DFT results

At the rev-vdW-DF2 level, W_Mo in freestanding 1L MoS<sub>2</sub> (2H phase, biaxial strain ε = +2%) shows a most stable charge with Fermi level in mid gap of 0.00 e.